DFT results

| formula | symmetry | case | functional | result |
|---|---|---|---|---|
| NbMoS₄ | R3m | (2,2) superlattice | r2SCAN+D3(BJ) | ρ 4.745 g/cm³; mean nearest-neighbour distance 2.436 Å; a 3.253 Å; lattice parameter c 72.64 Å; mean Mo–neighbor distance (6 nearest neighbors) 2.419 Å; mean Nb–neighbor distance (6 nearest neighbors) 2.453 Å |
| Nb₃TaTiMo₂ | R-3m | (2,2) superlattice | PBEsol | DOS within ~0.4 eV of E_F 1.065 states/eV per atom |
| Na₂NiCuAs₂ | P-6m2 | - | AM05 | cell volume per atom 20.0 Å3/atom |
| BaCuSi₂ | Cmcm | - | LDA | DOS within ~0.4 eV of E_F 0.455 states/eV per atom |